DFT results

[RPA@PBEsol//r2SCAN+rVV10] adsorption system of H2S on hydroxylated HfO2(001) (monoclinic phase), 7.6 bridging OH nm^-2, associative (non-dissociative) adsorption at 0.95 nm⁻² (remark: not checked against measurements): energy of adsorption, negative when adsorption is favorable = -0.50 eV